DFT (r2SCAN) gives a rhodium-for-titanium substitution (Rh_Ti) in tausonite (strontium titanate) (remark: the spin is unsure) an on-site magnetic moment of Rh in the 0 charge state, integrated over the PAW sphere of 0.62 μ_B.